Formula; System; Theory; Remark; Result
gas-phase reaction Pt(iPr-amd)2 + H2O → Pt(OH)(iPr-amd) + HiPr-amd; iPr-amd: N,N'-diisopropylacetamidinato; PBE0-D3(BJ); -; "magnitude of the transition state's imaginary frequency 169 cm-1; O-H distance in the transition state (breaking bond) 0.994 Å; Pt-N distance in the transition state (breaking bond) 2.571 Å; N-H distance in the transition state (forming bond) 1.724 Å; Pt-O distance in the transition state (forming bond) 2.629 Å"
the gas-phase reaction TiI4 + H2O → TiI3(OH) + HI; -; PBE0-D3(BJ); -; "magnitude of the transition state's imaginary frequency 872 cm-1; O-H distance in the transition state (breaking bond) 1.288 Å; Ti-I distance in the transition state (breaking bond) 3.416 Å; I-H distance in the transition state (forming bond) 1.813 Å; Ti-O distance in the transition state (forming bond) 1.880 Å"
the gas-phase reaction TiCp(NMe2)3 → TiCpH(NMe2)2 + MeN=CH2; -; PBE0-D3(BJ); -; "magnitude of the transition state's imaginary frequency 180 cm-1; C-H distance in the transition state (breaking bond) 1.855 Å; Ti-N distance in the transition state (breaking bond) 2.767 Å; Ti-H distance in the transition state (forming bond) 1.761 Å"
gas-phase reaction Nb(NMe2)5 + H2O → Nb(NMe2)4(OH) + HNMe2; -; PBE0-D3(BJ); -; "magnitude of the transition state's imaginary frequency 388 cm-1; O-H distance in the transition state (breaking bond) 1.090 Å; Nb-N distance in the transition state (breaking bond) 2.241 Å; N-H distance in the transition state (forming bond) 1.472 Å; Nb-O distance in the transition state (forming bond) 2.355 Å"
gas-phase reaction RuF5 + SiH4 → RuHF4 + SiH3F; -; PBE0-D3(BJ); -; "magnitude of the transition state's imaginary frequency 219 cm-1; Si-H distance in the transition state (breaking bond) 1.707 Å; Ru-F distance in the transition state (breaking bond) 1.954 Å; Ru-H distance in the transition state (forming bond) 1.730 Å; F-Si distance in the transition state (forming bond) 1.993 Å"
gas-phase reaction Co(EtCp)2 + NH3 → Co(EtCp)(NH2) + EtCpH; -; PBE0-D3(BJ); a ground state's spin is unsure; "magnitude of the transition state's imaginary frequency 705 cm-1; N-H distance in the transition state (breaking bond) 1.534 Å; Co-C distance in the transition state (breaking bond) 3.058 Å; C-H distance in the transition state (forming bond) 1.227 Å; Co-N distance in the transition state (forming bond) 1.898 Å"
gas-phase reaction W(OMe)6 + H2O → W(OH)(OMe)5 + MeOH; -; PBE0-D3(BJ); -; "magnitude of the transition state's imaginary frequency 705 cm-1; O-H distance in the transition state (breaking bond) 1.161 Å; W-O distance in the transition state (breaking bond) 2.191 Å; O-H distance in the transition state (forming bond) 1.215 Å; W-O distance in the transition state (forming bond) 2.215 Å"
gas-phase reaction WCp2H2 + H2O → WCp2H(OH) + H2; -; PBE0-D3(BJ); -; "magnitude of the transition state's imaginary frequency 705 cm-1; O-H distance in the transition state (breaking bond) 1.479 Å; W-H distance in the transition state (breaking bond) 1.879 Å; H-H distance in the transition state (forming bond) 0.898 Å; W-O distance in the transition state (forming bond) 2.108 Å"